Calculated properties

At the r2SCAN+rVV10 level, the etch step *TiF + *O + HF(g) + H2O(g) → *TiF-F + *O-H + H2O(g) (HF splitting its H-F bond over TiF and O, with H2O as the proton's relay) on fluorinated anatase TiO2(001), with 4.7 terminal F per nm² (simulation cell with a 1.28 nm² cross-section parallel to the surface) shows a zero-point correction to the reaction energy (from the separated reactants to the separated products) of 0.07 eV. According to r2SCAN+rVV10, the reaction MoF6 → MoF5* + F* (dissociative adsorption) on bare TiN(100) (1.16 nm² cell) (remark: its electronic state is in doubt; the path was followed in a higher electronic state) has a zero-point correction to the reaction energy (from the separated reactants to the product) of 0.00 eV. At the r2SCAN+rVV10 level, the etch step (*Ge)(*Si)SiF2 + H(g) → (*Si)SiHF2 + *Ge• (H• breaking the Si-Ge back bond, from the Si side; once the site has reacted with 1 F2) on Si0.5Ge0.5(100)-(2×1), with one F on each dimer atom (at a site where one Si atom starts bonded to F at 1.59, F at 1.59, Si at 2.34, Ge at 2.38 Å, 1.22 nm² cell) (remark: its electronic state is in doubt; one random arrangement of the alloy) shows a zero-point correction to the reaction energy (from the separated reactants to the product) of 0.22 eV. According to r2SCAN+rVV10, the reaction SiH2(g) → SiH2* (addition to dangling bonds; the Si atom bridges the two sites) at an atom of a step's edge and a top atom bonded to it (bare Si and bare C) on 4H-SiC(000-1) with single-bilayer steps and hydrogen passivation everywhere but the reaction site (cell cross-section 2.62 nm² parallel to the surface) (remark: a structure isn't fully relaxed) has a zero-point correction to the reaction energy (from the separated reactants to the product) of 0.18 eV. At the r2SCAN+rVV10 level, the reaction O-SiMe3* + OH → O-SiMe2(CH2)* + H2O (hydrogen abstraction by a radical; following O-H* + SiMe3(NMe2) → O-SiMe3* + HNMe2; the grafted Si is bonded to one O of the surface) on α-cristobalite SiO2(101) with 4.9 Q3 silanols (single Si-OH) per nm² (cell cross-section 1.63 nm² parallel to the surface) shows a zero-point correction to the reaction energy (from the separated reactants to the separated products) of -0.01 eV. At the r2SCAN+rVV10 level, the etch step *AlH + *H → AlH2(g) (the Al is an adatom, and takes H from the terrace) on Al(111) with 3.6 H/nm² on the terrace (simulation cell with a 1.10 nm² cross-section parallel to the surface) (remark: the open-shell product is less sure) shows a zero-point correction to the reaction energy (to the separated products) of -0.09 eV. According to r2SCAN+rVV10, the etch step (*Si)CF3 → *SiF + CF2(g) (CF2 leaving; once the site has reacted with 2 F2; C in place of the reacting Si atom) on Si(100)-(2×1), with one F on each dimer atom (1.18 nm² cell) (remark: may include the relief of strain in an etched pit; other bonds change too) has a zero-point correction to the reaction energy (to the separated products) of -0.12 eV. At the r2SCAN+rVV10 level, the etch step *Mg + *OH + HCl(g) → *Mg-Cl + H2O(g) (HCl turning OH into H2O) on hydroxylated MgO(111), with 13.1 bridging OH per nm² (computational cell spanning 0.91 nm² in the surface plane) shows a zero-point correction to the reaction energy (from the separated reactants to the separated products) of 0.06 eV.